- HF adsorbed on α-cristobalite SiO2(101) with 4.9 Si-H per nm², molecular adsorbate, areal density 0.61 nm⁻²: RPA+rSE@PBEsol//r2SCAN+rVV10 (remark: not checked against measurements) ΔE_ads (negative means binding) -0.31 eV
- NMe3 adsorbed on Ru(0001), with a quarter layer of O in hcp hollows (2×2), molecular adsorbate, areal density 0.99 nm⁻²: r2SCAN+rVV10 (remark: not checked against measurements) ΔE_ads (negative means binding) -1.52 eV
- Si(OEt)4 adsorbed on amorphous Si3N4 with 4.3 NH2 and 4.3 NH per nm², molecular adsorbate, areal density 0.86 nm⁻²: r2SCAN+rVV10 (remark: not checked against measurements; one small patch, and a learned potential made the glass; the surface is metastable, as it has a lower form) ΔE_ads (negative means binding) -0.96 eV
- HNEtMe adsorbed on bare Si(100), with buckled dimers (p(2×2)), molecular adsorbate, areal density 0.85 nm⁻²: RPBE-D3//r2SCAN+rVV10 (remark: the same calculation in r2SCAN+rVV10 missed its lab check) ΔE_ads (negative means binding) -1.70 eV